Computed values

crystal & case & functional & shortest Pd-O distance [Å] \\
\hline
gaseous Pd(O2CH)⁻ & singlet, rearranged, anion of: (formato)palladium & ωB97X-D3(BJ) & 2.159 \\